Simulation summary

Task: estimate the DFT-PBEsol result for ordered Ge0.5Sn0.25Si0.25O2 [P1, no. 1].
Answer: density 3.392 g/cm³, mean distance to the nearest neighbour 1.716 Å, lattice constant a 5.173 Å, lattice constant b 5.215 Å, lattice constant c 8.751 Å and mean distance from Si to its 4 nearest neighbours 1.632 Å

Task: estimate the DFT (LDA) result for a neutral Ca vacancy in BaCa2Sb2 [P-3m1, no. 164] (30-atom cell) (remark: doubtful: the moment doesn't fit the electron count, so bands are partly filled on this k-mesh).
Answer: net spin moment of the cell 1.647 μB and largest spin moment on one atom 0.108 μB

Task: estimate the DFT-PBE result for the (10-10) facet of iron palladium [R-3m, no. 166] (6.3 Å film).
Answer: density of states within about 0.2 eV of the Fermi level 0.856 states/eV per atom, spin polarisation near the Fermi level -63.72 % and largest spin moment on one atom 3.037 μB

Q: What does DFT (LDA) give for a two-dimensional structure of MoTe4Br [P-1, no. 2] (1 layer)?
A: The electron affinity is 4.40 eV.